First-principles data

Crystal, Space group, Case, expt., Theory, Remark, Result
AuCuMgO2, Amm2, -, -, r2SCAN, -, mass per unit volume 9.03 g/cm³; energy relative to competing phases 45 meV per atom; cohesive energy 4.39 eV atom⁻¹; total density of states (TDOS) at E_F 0.10 per eV per atom
CaN2NiSn, R3m, nonmagnetic calculation, -, r2SCAN, -, mass per unit volume 5.81 g/cm³; cohesive energy 4.16 eV atom⁻¹; total density of states (TDOS) at E_F 0.636 per eV per atom
vanadium(V) oxide, F-43m, -, "V2O5 (Pmmn): formation enthalpy -1552.4 kJ/mol, or -2.2985 eV/atom", r2SCAN+rVV10, -, heat of formation -2.22 eV atom⁻¹
Fe3GaNi2O8, R3m, -, -, r2SCAN+U, -, calculated E_gap 1.38 eV
HgZnS2, Pna21, "light: 638, lifetime: 1, gap: HSE06, bands: semilocal, electron mobility: 549, hole mobility: 25", -, a device simulation on DFT inputs, with an input set by hand, μ_e in the photovoltaic cell 549.0 cm2/V·s; μ_p in the cell 25.0 cm2/V·s
BeCo2O4, Fd-3m, -, -, r2SCAN, -, shear modulus G 145 GPa; modulus of elasticity 364 GPa
AsKO6Te, P312, -, -, "r2SCAN+rVV10, at 300 K with vibrations", -, V(300 K) from r2SCAN with phonon contributions 14.57 Å³/atom
Mn7Nb4Zr2, R-3m, "(01-18) surface, nonmagnetic calculation", -, PBEsol, -, work function 4.06 eV
Al5Au2Mg3, C2/c, -, -, PBEsol, -, heat of formation -0.30 eV atom⁻¹
AlInO5Sr2, P21/c, -, -, r2SCAN, -, volume 14.0 Å³/atom
AsCo2O5, C2/c, -, -, r2SCAN, -, maximum local moment m_max 2.75 Bohr magnetons; volume magnetization μ_0M 0.00 T; energy gain of the FM state over the most stable alternative spin configuration -129 meV per magnetic atom
Bi2GeSe5, Pm, -, -, r2SCAN+rVV10, -, mass per unit volume 6.41 g/cm³; energy relative to competing phases 50 meV per atom; cohesive energy 3.17 eV atom⁻¹